- tetragonal RuLaSiN (P4/nmm, no. 129): DFT (r2SCAN) imaginary part of the dielectric constant due to interband transitions at 3 eV 9.0, imaginary part of the dielectric constant due to interband transitions at 5 eV 7.4
- rhombohedral Mo6LaTe8 (R-3, no. 148): r2SCAN+rVV10 principal component of the electric field gradient at the lanthanum site -9.01 ×10²¹ V/m², EFG asymmetry (La) 0.00, modulus of the lanthanum nuclear quadrupole coupling e²Qq/h 44.9 MHz, highest ν_NQR(La) 9.62 MHz, principal component of the electric field gradient at the molybdenum site -3.66 ×10²¹ V/m², EFG asymmetry (Mo) 0.39